Computed values

Crystal & Symmetry & System & Theory & Result \\
\hline
CuVF8 & P-1 & - & r²SCAN+U & largest atomic magnetic moment 1.17 μB; volume magnetization μ0M 0.00 T \\
ScMg2Ni7B2 & R-3m, No. 166 & - & r2SCAN meta-GGA & ΔHf -0.41 eV/atom \\
SiNF & Pca21 & - & HSE06 hybrid DFT & theoretical direct gap Eg^dir 7.49 eV \\
K4Mn7As6 & P-4m2, No. 115 & - & r2SCAN meta-GGA & largest atomic magnetic moment 4.28 μB; volume magnetization μ0M 0.15 T; ferromagnetic stabilization energy relative to the lowest competing magnetic order -383 meV per magnetic atom \\
Ba2ZnP2 & Ibam & - & r2SCAN meta-GGA & density 4.66 g/cm3; E_compound − E_competing phases -53 meV/atom; crystal binding energy relative to isolated atoms 3.57 eV/atom \\
Fe2IrSi & F-43m, No. 216 & - & a learned potential & ΔE from this crystal to the lowest-energy alternative found by structure search (both optimized with a machine-learned interatomic potential) -15 meV/atom \\
scheelite-type NaReO4 & - & start: r²SCAN & GW (G0W0@r²SCAN) & theoretical energy band gap 6.44 eV \\
full-Heusler Li2CaSn & - & - & r2SCAN meta-GGA & volume 20.7 Å^3/atom \\